First-principles data

r2SCAN predicts that CrTaN2 (R3m) has a ρ_calc of 11.01 g/cm3, a cohesive energy per atom of 6.32 eV atom⁻¹ and an electronic density of states at the Fermi level N(E_F) of 0.069 per eV per atom.